Relaxed structures from a DFT study of the etch step (*Ge)(*Si)(*SiH)GeH + HF(g) → (*Ge)(*Si)GeHF + *SiH2 (HF breaking the Ge-Si dimer bond) on Si0.5Ge0.5(100)-(2×1), with one H on each dimer atom

They can include metastable forms, forms that only their symmetry keeps from distorting, and reference structures, such as a clean host or a free molecule. Many lattices were held, and may come from another functional. Learned potentials proposed many of the starting structures, and made any amorphous part.

A slab (1 F, 28 Ge, 25 H and 28 Si atoms), relaxed in r2SCAN+rVV10 with the first 32 atoms held:
82
Lattice="11.0667 0 0 0 11.0667 0 0 0 25" pbc="T T F"
H 3.598 0.842 6.015
H 9.121 0.841 6.005
H 4.704 1.916 6.021
H 10.257 1.954 6.036
H 0.807 3.582 6.037
H 6.372 3.599 6.016
H 1.93 4.685 6.029
H 7.483 4.721 6.046
H 9.133 6.326 6.044
H 3.584 6.371 6
H 4.724 7.489 6.036
H 10.237 7.505 6.044
H 0.831 9.102 6.049
H 6.342 9.119 6.042
H 1.928 10.234 6.016
H 7.467 10.225 6.018
Ge 2.767 0 6.959
Ge 8.3 0 6.959
Si 0 2.767 6.959
Ge 5.533 2.767 6.959
Ge 2.767 5.533 6.959
Si 8.3 5.533 6.959
Si 0 8.3 6.959
Si 5.533 8.3 6.959
Si 1.383 1.383 8.343
Ge 6.917 1.383 8.343
Si 4.15 4.15 8.343
Ge 9.683 4.15 8.343
Si 1.383 6.917 8.343
Si 6.917 6.917 8.343
Ge 4.15 9.683 8.343
Ge 9.683 9.683 8.343
Si 2.724 2.806 9.674
Si 0.055 5.51 9.705
Ge 5.532 5.537 9.729
Ge 2.752 8.281 9.746
Si 8.256 8.3 9.689
Si 5.549 11.047 9.719
Ge 11.064 0.047 9.766
Ge 8.333 2.743 9.793
Ge 4.118 1.386 10.992
Ge 9.665 6.896 10.99
Si 1.368 4.123 11.136
Si 6.935 4.167 11.069
Si 1.398 9.707 11.067
Si 9.717 1.401 11.24
Ge 4.16 6.925 11.231
Ge 6.906 9.666 11.176
Ge 5.537 2.777 12.375
Si 8.278 5.544 12.369
Ge 11.051 8.324 12.367
Si 2.772 11.057 12.37
Si 0.039 2.765 12.589
Ge 2.728 5.489 12.617
Ge 8.337 11.064 12.646
Si 5.538 8.31 12.657
Si 1.467 1.295 13.833
Ge 9.633 4.237 13.867
Si 6.988 6.838 13.856
Ge 1.285 6.982 13.93
Si 9.769 9.603 13.921
Si 4.087 9.783 13.856
Ge 6.822 1.435 13.951
Ge 4.224 4.078 13.956
Si 0.517 10.578 15.048
Si 4.992 0.456 15.144
Si 6.063 5.08 15.126
Ge 8.796 7.779 15.142
Ge 2.276 8.865 15.128
Ge 3.263 2.186 15.173
Ge 7.776 3.322 15.176
Si 10.528 6.05 15.151
H 5.358 0.04 16.527
H 5.718 5.495 16.517
H 10.873 5.654 16.547
H 0.167 10.986 16.456
H 2.822 2.563 16.601
H 8.189 2.979 16.625
H 8.367 8.158 16.577
H 2.649 8.524 16.579
H 1.647 0 17.464
F 2.514 0.062 17.797

A slab (1 F, 28 Ge, 25 H and 28 Si atoms), relaxed in r2SCAN+rVV10 with the first 32 atoms held:
82
Lattice="11.0667 0 0 0 11.0667 0 0 0 25" pbc="T T F"
H 3.598 0.842 6.015
H 9.121 0.841 6.005
H 4.704 1.916 6.021
H 10.257 1.954 6.036
H 0.807 3.582 6.037
H 6.372 3.599 6.016
H 1.93 4.685 6.029
H 7.483 4.721 6.046
H 9.133 6.326 6.044
H 3.584 6.371 6
H 4.724 7.489 6.036
H 10.237 7.505 6.044
H 0.831 9.102 6.049
H 6.342 9.119 6.042
H 1.928 10.234 6.016
H 7.467 10.225 6.018
Ge 2.767 0 6.959
Ge 8.3 0 6.959
Si 0 2.767 6.959
Ge 5.533 2.767 6.959
Ge 2.767 5.533 6.959
Si 8.3 5.533 6.959
Si 0 8.3 6.959
Si 5.533 8.3 6.959
Si 1.383 1.383 8.343
Ge 6.917 1.383 8.343
Si 4.15 4.15 8.343
Ge 9.683 4.15 8.343
Si 1.383 6.917 8.343
Si 6.917 6.917 8.343
Ge 4.15 9.683 8.343
Ge 9.683 9.683 8.343
Si 2.723 2.807 9.674
Si 0.054 5.511 9.705
Ge 5.533 5.535 9.73
Ge 2.752 8.281 9.747
Si 8.256 8.301 9.689
Si 5.549 11.046 9.718
Ge 11.064 0.047 9.766
Ge 8.332 2.743 9.793
Ge 4.115 1.384 10.991
Ge 9.663 6.896 10.99
Si 1.366 4.123 11.137
Si 6.935 4.165 11.071
Si 1.397 9.706 11.067
Si 9.716 1.401 11.24
Ge 4.16 6.923 11.232
Ge 6.906 9.665 11.176
Ge 5.535 2.773 12.373
Si 8.277 5.543 12.37
Ge 11.049 8.323 12.368
Si 2.77 11.056 12.371
Si 0.036 2.765 12.59
Ge 2.726 5.488 12.619
Ge 8.335 11.063 12.646
Si 5.537 8.309 12.656
Si 1.464 1.294 13.835
Ge 9.629 4.235 13.87
Si 6.986 6.837 13.856
Ge 1.282 6.981 13.933
Si 9.768 9.602 13.921
Si 4.085 9.78 13.855
Ge 6.817 1.432 13.951
Ge 4.221 4.074 13.953
Si 0.515 10.576 15.049
Si 4.988 0.453 15.145
Si 6.057 5.08 15.123
Ge 8.793 7.777 15.143
Ge 2.273 8.862 15.13
Ge 3.26 2.184 15.174
Ge 7.768 3.322 15.176
Si 10.524 6.049 15.153
H 5.352 0.035 16.527
H 5.712 5.494 16.514
H 10.87 5.653 16.549
H 0.163 10.984 16.456
H 2.822 2.56 16.603
H 8.176 2.983 16.628
H 8.365 8.158 16.577
H 2.649 8.524 16.58
H 1.61 11.049 17.49
F 2.458 0.069 17.862

A slab (1 F, 28 Ge, 25 H and 28 Si atoms), relaxed in r2SCAN+rVV10 with the first 32 atoms held:
82
Lattice="11.0667 0 0 0 11.0667 0 0 0 25" pbc="T T F"
H 3.598 0.842 6.015
H 9.121 0.841 6.005
H 4.704 1.916 6.021
H 10.257 1.954 6.036
H 0.807 3.582 6.037
H 6.372 3.599 6.016
H 1.93 4.685 6.029
H 7.483 4.721 6.046
H 9.133 6.326 6.044
H 3.584 6.371 6
H 4.724 7.489 6.036
H 10.237 7.505 6.044
H 0.831 9.102 6.049
H 6.342 9.119 6.042
H 1.928 10.234 6.016
H 7.467 10.225 6.018
Ge 2.767 0 6.959
Ge 8.3 0 6.959
Si 0 2.767 6.959
Ge 5.533 2.767 6.959
Ge 2.767 5.533 6.959
Si 8.3 5.533 6.959
Si 0 8.3 6.959
Si 5.533 8.3 6.959
Si 1.383 1.383 8.343
Ge 6.917 1.383 8.343
Si 4.15 4.15 8.343
Ge 9.683 4.15 8.343
Si 1.383 6.917 8.343
Si 6.917 6.917 8.343
Ge 4.15 9.683 8.343
Ge 9.683 9.683 8.343
Si 2.723 2.809 9.674
Si 0.054 5.511 9.706
Ge 5.532 5.535 9.728
Ge 2.754 8.279 9.746
Si 8.258 8.299 9.69
Si 5.55 11.045 9.719
Ge 11.064 0.046 9.763
Ge 8.33 2.744 9.793
Ge 4.117 1.385 10.989
Ge 9.663 6.895 10.993
Si 1.367 4.124 11.137
Si 6.935 4.169 11.074
Si 1.394 9.702 11.061
Si 9.715 1.4 11.236
Ge 4.163 6.921 11.231
Ge 6.905 9.661 11.175
Ge 5.535 2.775 12.377
Si 8.273 5.549 12.377
Ge 11.053 8.322 12.37
Si 2.764 11.057 12.36
Si 0.035 2.764 12.585
Ge 2.728 5.49 12.622
Ge 8.345 11.05 12.642
Si 5.542 8.301 12.658
Si 1.451 1.283 13.824
Si 4.072 9.767 13.834
Ge 6.841 1.437 13.943
Ge 9.632 4.237 13.865
Si 6.989 6.841 13.876
Ge 1.289 6.985 13.938
Si 9.782 9.601 13.927
Ge 4.23 4.083 13.963
Si 4.978 0.463 15.086
Si 6.064 5.083 15.143
Si 10.53 6.048 15.15
Ge 2.264 8.878 15.133
Si 0.507 10.59 15.078
Ge 3.243 2.186 15.154
Ge 7.776 3.325 15.181
Ge 8.804 7.78 15.151
H 5.323 0.032 16.489
H 5.718 5.478 16.537
H 10.877 5.644 16.543
H 0.166 11.007 16.47
H 2.827 2.504 16.608
H 8.191 2.97 16.627
H 8.403 8.155 16.591
F 5.596 8.421 16.579
H 2.665 8.547 16.58
H 5.451 9.343 16.586

A slab (1 F, 28 Ge, 25 H and 28 Si atoms), relaxed in r2SCAN+rVV10 with the first 32 atoms held:
82
Lattice="11.0667 0 0 0 11.0667 0 0 0 25" pbc="T T F"
H 3.598 0.842 6.015
H 9.121 0.841 6.006
H 4.704 1.916 6.021
H 10.257 1.954 6.036
H 0.807 3.582 6.037
H 6.372 3.599 6.017
H 1.93 4.685 6.029
H 7.483 4.721 6.046
H 9.133 6.326 6.044
H 3.584 6.371 6
H 4.724 7.488 6.036
H 10.237 7.505 6.044
H 0.831 9.102 6.049
H 6.342 9.119 6.042
H 1.928 10.234 6.017
H 7.467 10.225 6.018
Ge 2.767 0 6.959
Ge 8.3 0 6.959
Si 0 2.767 6.959
Ge 5.533 2.767 6.959
Ge 2.767 5.533 6.959
Si 8.3 5.533 6.959
Si 0 8.3 6.959
Si 5.533 8.3 6.959
Si 1.383 1.383 8.343
Ge 6.917 1.383 8.343
Si 4.15 4.15 8.343
Ge 9.683 4.15 8.343
Si 1.383 6.917 8.343
Si 6.917 6.917 8.343
Ge 4.15 9.683 8.343
Ge 9.683 9.683 8.343
Si 2.73 2.789 9.675
Si 0.048 5.529 9.706
Ge 5.533 5.535 9.727
Ge 2.756 8.276 9.747
Si 8.279 8.291 9.688
Si 5.53 11.054 9.72
Ge 11.06 0.05 9.768
Ge 8.331 2.743 9.791
Ge 4.089 1.36 11.04
Ge 9.696 6.926 11.04
Si 1.364 4.121 11.094
Si 6.935 4.166 11.069
Si 1.397 9.704 11.062
Ge 6.913 9.666 11.125
Si 9.711 1.404 11.241
Ge 4.162 6.918 11.233
Ge 5.533 2.773 12.378
Si 8.284 5.547 12.369
Ge 0.028 8.375 12.446
Si 2.719 11.015 12.435
Si 0.047 2.79 12.557
Ge 2.717 5.454 12.589
Si 5.579 8.312 12.612
Ge 8.31 11.045 12.613
Si 1.415 1.32 13.843
Si 4.147 9.761 13.84
Ge 6.825 1.43 13.942
Ge 9.636 4.239 13.86
Si 6.994 6.839 13.85
Ge 1.298 6.93 13.945
Si 9.74 9.646 13.939
Ge 4.219 4.072 13.957
Si 4.994 0.458 15.141
Si 6.065 5.078 15.116
Ge 8.793 7.789 15.144
Si 10.975 0.124 15.202
Ge 3.245 2.178 15.164
Ge 7.776 3.321 15.164
Si 10.516 6.046 15.169
Ge 2.982 8.169 15.19
H 9.994 1.127 15.715
H 3.99 7.182 15.817
H 0.595 10.577 16.362
H 5.35 0.042 16.528
H 5.736 5.48 16.513
H 2.831 2.526 16.61
H 8.179 2.985 16.617
H 10.852 5.642 16.563
H 8.352 8.145 16.58
F 2.279 8.946 16.611
